DFT results

With WC, we obtain for the (100) surface plane of TaZn8 in #139 (12.3 Å thick film) (remark: doubtful: it includes the strain energy of another functional's geometry) a surface energy γ of 1.46 J m⁻².